Calculated properties

Task: estimate the r2SCAN+rVV10 with HSE06 band edges result for the Ba(110)/AlN(10−10) interface.
Answer: Schottky barrier to the conduction band 2.44 eV

Task: estimate the r2SCAN+rVV10 result for Ru(10-10) on a Cu2MgSiSe4(010) substrate (remark: this method failed a lab check: work of separation).
Answer: work of separation per unit area 1.75 J/m^2

Task: estimate the r2SCAN+rVV10 with HSE06 band edges result for BaSnO3(100) on SnO(001).
Answer: hole barrier from the film into the substrate -2.65 eV and electron barrier from the substrate into the film -0.31 eV

Q: What does r2SCAN with HSE06 band edges give for a BiNb electrode on amorphous HfO2 (remark: a learned potential made the glass; doubtful)?
A: The Schottky barrier to the valence band is 3.50 eV.

Task: estimate the r2SCAN+rVV10 result for P63/mmc PtSb(10-10) on Cmcm Al2TiO5(011).
Answer: minimum atom–atom distance between film and substrate 3.03 Å and interfacial dipole energy -0.18 eV

Q: What does r²SCAN give for a crystalline Mo3ZrC4 electrode on amorphous Al2O3 (remark: a learned potential made the glass)?
A: The separated-electrode WF is 3.690 eV and the rigid work of separation is 1.206 J/m^2.

Task: estimate the r2SCAN+rVV10 result for I4/mcm Ta2Ni(101) on P-3m1 SrMg2N2(0001) (remark: this method failed a lab check: work of separation).
Answer: work of separation per unit area 2.56 J/m^2

Q: What does r2SCAN+rVV10 give for Cr2AlC(0001) on a Li2AgSb(110) substrate (remark: this method failed a lab check: work of separation)?
A: The work of separation per unit area is 2.60 J/m^2.

Q: What does r²SCAN give for the interface between VNi2Ga and SiGe(001)?
A: The interface energy is 0.45 J/m^2.

Q: What does r2SCAN+rVV10 with HSE06 band edges give for P42/mnm MgF2(100) on R-3c ZnCO3(10-14)?
A: The hole barrier from the film into the substrate is -2.97 eV and the electron barrier from the substrate into the film is 0.82 eV.

Task: estimate the r²SCAN result for amorphous B0.5Ba0.5O0.91N0.23 on GaN (remark: a learned potential made the glass).
Answer: insulator density 3.966 g/cm3 and relative permittivity of the insulating film at optical frequencies 2.924

Q: What does r2SCAN+rVV10 give for Rh(111) on ZnAl2O4(001) (spinel structure) (remark: this method failed a lab check: a work of adhesion's change between two substrates)?
A: The interface separation energy is 1.13 J/m^2, the effective work of adhesion min(W_sep, 2γ_metal) is 1.13 J/m^2 and the contact angle θ is 125 °.

Q: What does r2SCAN+rVV10 with HSE06 band edges give for Zr2N2S(0001) covered by bcc W(110) (remark: this method failed a lab check: a barrier's change between two metals on one substrate)?
A: The Schottky barrier to the conduction band is -0.17 eV and the Schottky barrier to the valence band is 1.60 eV.

Task: estimate the r2SCAN+rVV10 result for Fm-3m CaF2(111) on P63/mmc Ti(0001) (remark: an idealized interface; this method failed its lab check).
Answer: frozen-ion inverse interfacial capacitance -2.5 m²/F and excess equivalent oxide thickness Δteq at fixed ionic positions -0.9 Å

Q: What does HSE06 with spin–orbit coupling give for the AlAs0.4375Sb0.5625/Hg0.5Zn0.5Se interface on a (110) InP0.9375Sb0.0625 substrate (remark: this method failed a lab check: barrier for electrons)?
A: The electron barrier from the first layer into the second layer is -1.283 eV.

Q: What does r2SCAN+rVV10 give for Pm-3m YMg(100) on Im-3 IrP3(100) (remark: this method failed a lab check: work of separation)?
A: The work of separation per unit area is 4.24 J/m^2.

Task: estimate the r2SCAN+rVV10 result for Fm-3m HoTe(100) on Pm-3m TbZn(111).
Answer: work of separation per unit area 1.34 J/m^2, minimum atom–atom distance between film and substrate 2.72 Å and ΔΦ (film relative to the substrate) -0.42 eV

Task: estimate the r2SCAN+rVV10 with HSE06 band edges result for the Cd(0001)/Li2CO3(001) interface.
Answer: Schottky barrier to the conduction band 3.56 eV

Task: estimate the r2SCAN+rVV10 result for Be(10-10) on a ferroelectric orthorhombic ZrO2(100) substrate.
Answer: minimum atom–atom distance between film and substrate 1.61 Å and interfacial dipole energy 0.44 eV

Q: What does r2SCAN+rVV10 give for P-3m1 Ta2C(10-10) on Pm-3m Ca3BiN(100) (remark: this method failed a lab check: work of separation)?
A: The work of separation per unit area is 2.81 J/m^2.

Task: estimate the r2SCAN+rVV10 result for Cr(100) on a MgRh2O4(100) substrate (remark: this method failed a lab check: work of separation).
Answer: work of separation per unit area 5.37 J/m^2

Q: What does dielectric-dependent PBE0 give for amorphous Zr0.6Be0.4O1.6 on a 4H-SiC substrate (remark: a learned potential made the glass)?
A: The computed forbidden gap width of the dielectric is 6.021 eV.

Task: estimate the r2SCAN+rVV10 result for the Mg(0001)/Si-terminated RuSi(111) interface.
Answer: interface separation energy 1.94 J/m^2, effective work of adhesion min(W_sep, 2γ_metal) 1.33 J/m^2, contact angle θ 0 ° and interface spacing 1.76 Å

Experiment gives the interface of Te with CdTe a valence band offset of 0.26 eV (in size, photoemission).
Q: What does HSE give for CdTe(100) on Te(10-10) (remark: this method missed its lab check)?
A: The hole barrier from the film into the substrate is -0.09 eV and the electron barrier from the substrate into the film is 0.79 eV.

Task: estimate the r2SCAN+rVV10 result for the Mo(110)/β-gallia-structured Ga2O3(100) interface (remark: this method failed a lab check: a work of adhesion's change between two substrates).
Answer: interface separation energy 1.73 J/m^2, effective work of adhesion min(W_sep, 2γ_metal) 1.73 J/m^2 and contact angle θ 119 °

Q: What does r2SCAN+rVV10 give for Hf2N2S(0001) on a K2PdCl6(111) substrate?
A: The work of separation per unit area is 0.43 J/m^2, the minimum atom–atom distance between film and substrate is 2.93 Å and the interfacial dipole energy is 0.18 eV.

Task: estimate the r2SCAN+rVV10 result for I-42d AgInTe2(001) on P42/mnm MgSb2O6(100).
Answer: work of separation per unit area 0.82 J/m^2, minimum atom–atom distance between film and substrate 2.02 Å and interfacial dipole energy -0.75 eV

Task: estimate the r2SCAN with HSE06 band edges result for the interface between VGe2 and InGaP2(110) (remark: this method failed its lab check).
Answer: Schottky barrier to the conduction band 0.82 eV and Schottky barrier to the valence band 0.92 eV

Task: estimate the r²SCAN result for Hf2Pd on AlN(10-10).
Answer: interface energy 1.35 J/m^2

Q: What does r2SCAN with HSE06's opening give for SiO2(amorphous)/HfO2(largely crystalline) with a layer of 50% Ce–50% Te mixed oxide (remark: a learned potential made the glass)?
A: The computed electronic band gap of the slab model is 2.712 eV.

Q: What does r2SCAN+rVV10 with HSE06 band edges give for BaCu4S3(010) covered by ScAs(100) (remark: this method failed a lab check: a barrier's change between two metals on one substrate)?
A: The Schottky barrier to the conduction band is 0.08 eV and the Schottky barrier to the valence band is 0.79 eV.

Task: estimate the r2SCAN+rVV10 result for the CuPd(110)/IrO2(110) interface.
Answer: interface separation energy 2.18 J/m^2, effective work of adhesion min(W_sep, 2γ_metal) 2.18 J/m^2, contact angle θ 83 ° and interface spacing 1.54 Å